Calculations on the reaction Hf(HBr)(NH)Br3* → Hf(NH)Br3* + HBr* on Hf/N-terminated HfN(100) with harmonic transition-state theory on r²SCAN+rVV10//rev-vdW-DF2 (remark: the same calculation in rev-vdW-DF2 missed its lab check on barriers; freeing the products takes more than this barrier; only an estimate, as no saddle converged; a reactant or product has no intact minimum) yield a log10 k_fwd (s⁻¹) at 200 °C of 9.2, a log10 k_fwd (s⁻¹) at 300 °C of 9.8 and a log10 k_fwd (s⁻¹) at 400 °C of 10.2.
Calculations on the reaction Ru(cymene)(tmm)* → Ru(cymene)* + tmm* on Ru(0001) precovered with 5.0 H per nm² (1.59 nm² cell, cymene: p-cymene, tmm: trimethylenemethane) with harmonic transition-state theory on RPBE//rev-vdW-DF2 (remark: the search may have missed a lower arrangement of the layer; any barrier to entering the layer is left out; DFT didn't follow the whole path; may be too fast, as any rise to the separated fragments isn't counted) yield a log10 of the reactive sticking coefficient at 300 °C, neglecting site blocking by the layer of -18.6.
With rev-vdW-DF2, we obtain for Ir_4 supported on hydroxylated α-Al₂O₃ (0001) with 15.3 bridging OH/nm² (minimum-energy configuration found, non-reacted with the surface) (remark: the same calculation in r2SCAN+rVV10 missed its lab check; the intact adatom is only metastable) an energy released per atom when isolated adatoms aggregate into the cluster (positive if exothermic) of 2.75 eV and an energy to remove one atom from the cluster as an isolated adatom of 4.29 eV.
Calculations on the band of the rock of CH3 bonded to Si (the 3rd highest in wavenumber of 3 such; one mode per cell) at the reacting site after the step O-H* + SiMe3Cl → O-SiMe3* + HCl on hydroxylated m-HfO₂(-111) with 2.3 terminal and 2.3 bridging OH groups per nm² (1.3 nm² supercell) with r²SCAN+rVV10 (remark: not checked against measurements; the product may have lower forms) yield an infrared band strength per cell for out-of-plane polarisation of 0.0 km/mol.
Calculations on a C atom (bonded to 3 H and C; one of 2 alike) of intact adsorbed iPrOH on fluorinated anatase TiO₂(101) bearing F at 5.2 terminal and 5.2 bridging sites per nm² (adsorbed at a surface density of 0.86 × 10¹⁴ per cm²) with r²SCAN ΔSCF on r²SCAN+rVV10 geometries (remark: not checked against measurements) yield a carbon 1s binding-energy shift relative to gas-phase (CH3)2CHOH C bonded to 3 H and C, averaged over 2 such atoms of 0.39 eV, an initial-state part of the C 1s shift (relative to C bonded to 3 H and C in gaseous iPrOH, a mean over 2 such atoms) of 1.52 eV and a final-state (screening) part of the C 1s shift (relative to C bonded to 3 H and C in gaseous iPrOH, a mean over 2 such atoms) of -1.13 eV.
Calculations on a short-circuited HfN(110)/Hf₀.₅Zr₀.₅O₂(001)/HfN(110) capacitor with a ferroelectric Pca2_1 film (8 cation planes thick, ordered alloy, rock-salt HfN strained to fit the film, abrupt single-domain model, polarization counted from cubic fluorite, at the interface that the polarization points away from) with r²SCAN+rVV10 (remark: not checked against measurements; the electrode is strained by up to 5.1%; the film reconstructed here) yield a Zr(film)–N(electrode) contacts per unit interface area of 2.5 per nm², a smallest interatomic separation between film-side Zr and electrode-side N of 2.08 Å, an average contact length d_avg from zirconium in the film to nitrogen in the electrode of 2.13 Å, an O(film)–Hf(electrode) contacts per unit interface area of 15.1 per nm², a smallest interatomic separation between film-side O and electrode-side Hf of 2.11 Å and an average contact length d_avg from oxygen in the film to hafnium in the electrode of 2.18 Å.
With PBEsol, we obtain for O migration by the vacancy mechanism in BN (F-43m) (path: the lowest for long-range travel, on N's site, paired with a vacancy of N, charge +2) (remark: the pair may not be bound; a rival form or path lies close; not checked against measurements) a lowest principal value of the migration dipole tensor, P_saddle − ⟨P_ground⟩ with the ground state averaged over its orientations (positive when it dilates the lattice) of -11.6 eV, a middle principal value of the elastic dipole difference between the transition state and the orientational average of the ground state, positive for expansion of 10.6 eV and a ΔP_max, largest principal elastic dipole of the transition state after subtracting the orientation-averaged ground-state dipole (positive for dilatation of the crystal) of 32.4 eV.
Calculations on out-diffusion of C at the ferromagnetically ordered Ni(111) surface (initial state: most stable subsurface site down to 2.15 Å, final state: most stable surface site, 2.1 C atoms nm⁻²) with BEEF-vdW + harmonic transition-state theory on rescaled rev-vdW-DF2 geometries and vibrations (remark: the same calculation in rev-vdW-DF2 missed its lab check) yield a log₁₀(k/s⁻¹) at 200 °C of 0.3, a log₁₀(k/s⁻¹) at 300 °C of 2.5 and a log₁₀(k/s⁻¹) at 400 °C of 4.1.
With r²SCAN, we obtain for Zr segregant at the Al-terminated Rh(111)/α-Al₂O₃(0001) coincidence interface (areal solute density 1/0.75 nm⁻², commensurate 3:1 surface cells, θ = 30°, ε(Al₂O₃) = -2.2%, -2.2%) (remark: not checked against measurements; an idealized interface, with no sites tried inside the Al2O3; the cell's two interfaces act on each other across the thin layer; a lower structure may exist; a lower, rearranged form isn't counted; the host has moments that may be an artifact) a solute segregation energy to the lowest-energy site from a substitutional site in bulk Rh (negative if bound) of -0.37 eV.
Calculations on the etch step (*Ge)2(*GeH)Ge(SH) + H2O(g) + H2O(g) → (*Ge)2(*GeH)Ge(OH) + H2O(g) + H2S(g) (H2O replacing SH, with a second H2O as the proton's relay) on Ge(100)-(2×1), with one SH and one H on each dimer, and every SH on the same side of the row (at a site where one Ge atom starts bonded to S at 2.26, Ge at 2.45, Ge at 2.46, Ge at 2.50 Å, 1.28 nm² cell) with RPBE//r²SCAN+rVV10 (remark: not checked against measurements) yield an E_ads of both molecules together before reaction (negative if bound) of -0.17 eV, a reaction energy from the separated reactants to the separated products of 0.36 eV, a best-site net reaction energy including product desorption, relative to the separated reactants of 0.31 eV, an energy of the adsorbed product state with respect to the separated reactants of 1.11 eV and an energy to desorb both gaseous products of -0.76 eV.
With LC-ωPBE-D3(BJ)/SMD//B3LYP-D4, we obtain for the aqueous-phase oxidation of In(OH)₂(H₂O)-PH₂ (a model cluster for InP) with H₂O₂ at the In-P bond (2 additional explicit water molecules, 1 M etchant, stepwise oxidation) (remark: this method missed its lab check; includes the metal's uptake of water; the metal may hold too few waters) a Gibbs free energy of association of the separated reactants into the reactant complex at 25 °C of -9.6 kJ mol⁻¹, a Gibbs energy of the first transition state relative to the separated reactants (P-O forms, O-O breaks and H transfer, 25 °C) of 130.3 kJ/mol, a Gibbs energy of the first intermediate relative to the separated reactants, with the bond whole and no new group other than water on the metal after the oxidant has split, 25 °C of -328.5 kJ mol⁻¹, a Gibbs energy of the second intermediate relative to the separated reactants (with the bond whole and a new group other than water on the metal after the oxidant has split, 25 °C) of -338.6 kJ/mol, a Gibbs free energy of TS3 (2 H transfers) relative to the separated reactants at 25 °C of -314.7 kJ mol⁻¹ and a Gibbs energy of the third intermediate relative to the separated reactants (with the bond whole and a new group other than water on the metal after the oxidant has split, 25 °C) of -335.9 kJ/mol.
With optB86b-vdW, we obtain for a bilayer of GaSe-type GaInS2 (S-Ga-In-S from the bottom) on SnSe2 in AbC BaaB stacking (registry given bottom first, anions in caps, strained to a shared lattice constant a) (remark: not checked against measurements) a computed bandgap of 0.62 eV.
Calculations on the reaction In(CH3)2* → InCH3* + CH3* (decomposition of an adsorbed fragment; the group's CH3 moves to a surface Si atom that is three or more bonds from its site, and its In atom bonds to a surface Si atom that is two bonds from its site) at the two atoms of one dimer (Si-In(CH3)2 and Si-CH3) on otherwise clean Si0.5Ge0.5(001)-2×1, strained to the lattice of Si (−2.0%) (2.36 nm² cell) with HSE06-D3(BJ)//r²SCAN+rVV10 (remark: not checked against measurements; a state with two lone dangling bonds may have a lower, spin-polarized form; one random arrangement of the alloy; the initial surface has a lower form) yield a reaction energy (ΔE_rxn) of -1.47 eV.
Calculations on a bilayer of GaSe-type GaInS2 (S-Ga-In-S from the bottom) on HfSe2 in AbC AccA stacking (registry given bottom first, anions in caps, strained to a shared lattice constant a) with optB86b-vdW (remark: not checked against measurements) yield a VBM relative to the vacuum level above of -5.958 eV and a conduction-band minimum (CBM) measured from the upper-surface vacuum level of -5.487 eV.
Calculations on interstitial H in amorphous In2O3 (in cells of 150 atoms) (150-atom supercell, sample 2, EF at the CBM, referenced to ½H₂) with HSE06 (remark: a learned potential made the glass; not checked against measurements) yield a formation energy at the most stable site in charge state +1 of -1.83 eV, a minimum E_form over sites (q = -1, non-hydride structures omitted at q = -1) of 1.18 eV and a minimum E_form over sites (q = -1, hydroxyl next to 2 trapped electrons) of 0.93 eV.
Calculations on F-43m InSb containing 4.5×10²⁰ cm⁻³ of Al_In defects (3.12% of In sites) (non-SOC calculation, ordered array of charge-neutral dopants, undoped r2SCAN+rVV10 cell parameters) with LAK on r²SCAN geometries (remark: not checked against measurements) yield a change in VBM energy due to doping, with the host atom cores as reference of -0.016 eV, a Bloch spectral weight of the VB edge of 99 %, a projection of the VBM state onto Al of 0.2 %, a ΔEC on doping (host-core aligned) of 0.004 eV, an unfolded spectral weight of the conduction band minimum of 100 % and an Al contribution to the conduction band minimum of 1.1 %.
With HSE06 on r²SCAN geometries, we obtain for a Zn atom (bonded to 4 O at 1.95 to 2.05 Å) (the highest in coupling of 3 such) in amorphous In-Ga-Zn-O (In:Ga:Zn = 1:1:4) (non-defective cell, melt-quench realization 5) (remark: such values missed their lab check; a learned potential made the glass) a ⁶⁷Zn C_Q of 18.3 MHz.
Calculations on O vacancy near the amorphous La₂O₃/amorphous SiO₂ interface (2.4 Å into the amorphous La2O3 from interface 1, total charge 0, reaction: the O vacancy + H2 → 2 H on its cations) with r²SCAN+rVV10 (remark: one path at one site in one model; a doubtful saddle; no saddle lies above both ends; a lower spin state wasn't relaxed; not checked against measurements) yield a backward barrier of 1.59 eV.
Calculations on the reaction La-O + NH3 → La-NH2 + H-O of one molecule with one La-O bond in amorphous La2Si2O7 (at one 2.64 Å bond picked as typical, with the attacked La bonded to 8 O, and the leaving O to 1 Si and 3 La at angles of 94°, 98° and 113° to the bond) with rev-vdW-DF2 on r²SCAN+rVV10 geometries (remark: not checked against measurements; a learned potential made the glass; the search is unsure in glasses with a metal) yield an energy of the pre-reaction complex relative to the gas-phase molecule and the bare glass of 0.27 eV.
Calculations on a C atom (in a molecule with no bond to the surface; bonded to 3 H and C; one of 4 alike) of intact adsorbed SiH3(NiPr2) on Rh(111) (clean surface) (adsorbed at a surface density of 1.01 × 10¹⁴ per cm²) with PBEsol ΔSCF on r²SCAN+rVV10 geometries (remark: its lab check passed, but had no case like this; at best metastable, as a reacted form is lower) yield a C 1s binding energy (referenced to the Fermi level, calibrated to one measured line) of 283.87 eV.
With r²SCAN+rVV10, we obtain for a shorted capacitor of polar (Pca21) Hf0.5Zr0.5O2 (001) on Ti-ended TiN(111) and under Ir(111) (8 cation planes thick, ordered alloy, rock-salt TiN and fcc Ir strained to fit the film, abrupt single-domain model, polarization counted from cubic fluorite, polarized toward the top interface, at the interface that the polarization points away from) (remark: not checked against measurements; the top electrode is strained by up to 6.9%) a Hf(film)–Ti(electrode) contacts per unit interface area of 13.9 per nm², a smallest interatomic separation between film-side Hf and electrode-side Ti of 2.99 Å and an average contact length d_avg from hafnium in the film to titanium in the electrode of 3.49 Å.
With r²SCAN, we obtain for an In atom (bonded to 5 O at 2.03 to 2.22 Å) in amorphous In-Zn oxide (In:Zn = 2:1) (defect-free, quenched sample 3) (remark: such values missed their lab check, which had only other elements; a learned potential made the glass) a QCC C_Q for In-115 of 341 MHz and a η (EFG) of 0.17.
With rev-vdW-DF2//r²SCAN+rVV10, we obtain for the removal of one surface atom as Al(g) on initially bare Al(100), after adsorbing 0.8 S per nm² (1.27 nm² cell) (remark: not checked against measurements; an upper bound) an E_rem, lowest value among the sites found, any ligands sourced from the surface of 3.38 eV.
Calculations on the oxidation of the Si–Ge bond in the SiGe cluster model Si(OH)₃-Ge(GeH₃)₃ by HO₂⁻ in water (3 additional explicit water molecules, 1 M etchant, stepwise oxidation) with ωB97M-V/SMD//B3LYP-D4 (remark: this method missed its lab check; a structure keeps a stray imaginary mode; ωB97M-V's barriers for Ge and SiGe are far above those from measured etch rates) yield a ΔG‡ component at 25 °C from the electronic energy in vacuum of 32.6 kJ mol⁻¹, an implicit solvation term in ΔG‡ (25 °C) of 0.0 kJ mol⁻¹, a zero-point component ΔE_ZPE of the Gibbs activation energy at 25 °C of 0.4 kJ mol⁻¹, a thermal enthalpy contribution to the Gibbs free energy of activation at 25 °C of -2.5 kJ mol⁻¹ and an entropic contribution (−TΔS‡) to the Gibbs free energy of activation at 25 °C of 4.0 kJ mol⁻¹.